First-principles data

| Formula | Space group | System | Functional | Remark | Result |
|---|---|---|---|---|---|
| CaZrNi2Sb2 | R3m | (11-20) surface, 8.7 Å film | r2SCAN+rVV10 | - | electron affinity (EA) 3.6 eV |
| Zr6MnIn2 intermetallic | P-62m | - | PBEsol | - | density of states within about 0.4 eV of the Fermi energy 1.068 states/eV per atom |
| CoCN2 | P6_3/mmc | neutral Co vacancy defect (v_{Co}), 32-atom cell, chemical potentials of the pure elements | r2SCAN+rVV10 | doubtful: it includes the strain energy of another functional's geometry | formation energy E_f -0.7 eV |
| AgCuZn2 | I-4m2 | - | PET-MAD-S 1.6 (machine-learned potential) | without LO-TO splitting | highest phonon wavenumber at q = 0 (without LO–TO splitting) 195 cm⁻¹ |
| ZrPtIn5 intermetallic | P4/mmm | neutral In vacancy defect (v_{In}) (11-fold site), 28-atom cell, chemical potentials of the pure elements | r2SCAN | - | formation energy E_f 0.2 eV |
| Hf2NbVN4 (hafnium niobium vanadium nitride) | Cm | (010) facet, 6.2-Å-thick slab | r2SCAN+rVV10 | - | calculated band gap 0.0 eV |
| Pt2BiSb (platinum bismuth antimonide) | P-6m2 | neutral O interstitial (O_{i}), 32-atom supercell | r2SCAN | - | maximum change in position of a host atom 0.512 angstrom |
| InAl2N3 (indium aluminum nitride) | Cc | - | PBEsol | - | ΔH_f -0.9 eV/atom |
| Mg2ZrO4 (magnesium zirconium oxide) | Fd-3m | neutral Mg on the Zr site (Mg_{Zr}), 28-atom cell, chemical potentials of the pure elements | LAK | doubtful: it includes the strain energy of another functional's geometry | formation energy E_f 7.8 eV |
| NiAlP (nickel aluminum phosphide) | - | slab model of the (110) surface, roughly 12 angstroms thick, using the ordered phase's crystallographic axes, outermost aluminum atoms replaced by thallium | HSE06 | - | work function φ 4.1 eV |
| MoSTe | P-6m2 | Bi substituting for Te, 1 in 8 | r2SCAN+D3(BJ) | - | cell length a 3.316 angstrom; unit-cell edge length c 13.39 angstrom; mean distance between the dopant and its 3 nearest neighbours 2.864 angstrom; relative variation of the volume per atom -0.185 % |
| Ni2CuAl | Pmmm | (110) surface, 4.1 Å film | PET-OMat-S (machine-learned potential) | - | surface formation energy 1.7 J/m^2 |
| La3Ni2Si3 (lanthanum nickel silicide) | Cmcm | (010) facet, 10.9-Å-thick slab | PBEsol | - | work function φ 3.1 eV |
| TiHg | - | (101) film, about 14 Å thick, with Ag for the outermost Hg | HSE12 | - | calculated band gap 0.0 eV |
| TiTaNb6 intermetallic | Amm2 | Mn substitutional on Nb (Mn_{Nb}) (site 2 of 4), on 1 of 24 sublattice sites | HSE06 | - | substitutional energy 1.6 eV |
| MnAg4Au4Cu2 intermetallic | Cm | - | PBEsol | - | density of states within about 0.4 eV of the Fermi energy 0.318 states/eV per atom; DOS spin polarization near E_F -11.82 %; maximum spin magnetic moment on a single atom 4.041 μB; enthalpy of mixing ΔH_mix from the C2/m end members MnAu8Cu2 and MnAg8Cu2 -31.62 meV atom⁻¹ |